First-principles data

Calculations on Mn$_{2}$FeCoN$_{4}$ (manganese iron cobalt nitride) in I$\bar{4}$ with HSE06 (remark: doubtful: it includes the strain energy of another functional's geometry) yield an energy of formation of 0.50 eV/atom.

Calculations on ordered Ga$_{0.5}$Al$_{3.5}$NAs$_{3}$ in Pm with OFR2 (remark: doubtful: it includes the strain energy of another functional's geometry) yield an energy of formation of -0.49 eV/atom.

Calculations on YVNi2Sn2 in R3m with PBEsol yield an energy of formation of -0.44 eV/atom.

With SevenNet-l3i5 (machine-learned potential), we obtain for the Co-Ag compound CoAg$_{5}$ in Cmmm (remark: not the ground state) an energy of formation of 0.23 eV/atom.

Calculations on LaTaN2O in Fmmm with r²SCAN yield an energy of formation of -2.25 eV/atom.

Calculations on the Mn-Co compound MnCo$_{2}$ in Fd$\bar{3}$m with r²SCAN yield an energy of formation of -0.12 eV/atom.

Calculations on the Mn-Co-Pt-Pd compound Mn$_{2}$CoPt$_{2}$Pd$_{3}$ in Amm2 with mBEEF (remark: doubtful: it includes the strain energy of another functional's geometry) yield an energy of formation of -0.43 eV/atom.

With PBEsol, we obtain for Fe$_{3}$Se$_{4}$ (triiron tetraselenide) in C2/m an energy of formation of -0.31 eV/atom. Experiment gives it a formation enthalpy of -212.2 kJ/mol.

Calculations on the Ca-Mg-Mn-Ga compound CaMgMnGa$_{2}$ in P4/mmm with PET-OMat-S (machine-learned potential) yield an energy of formation of -0.07 eV/atom.

With HSE06+D3(BJ), we obtain for SnZrSe$_{2}$Te$_{2}$ in C2/m an energy of formation of -0.74 eV/atom.

Calculations on Ti$_{6}$Si$_{2}$BC in C2/m with PET-OMat-S (machine-learned potential) yield an energy of formation of -0.71 eV/atom.

With r²SCAN, we obtain for MoWCoNi2Si4 in C2 (C2 order with 0% unlike pairs) an energy of formation of -0.07 eV/atom.